Calculated properties

gaseous WCl5(OtBu), name: (tert-butoxo)pentachlorotungsten / ωB97M-V//ωB97X-D3(BJ) / Cl(3p) character of the hole left by vertical ionisation: 99 % / root-mean-square orbital radius r_rms of the electron removed by vertical ionization: 2.1 Å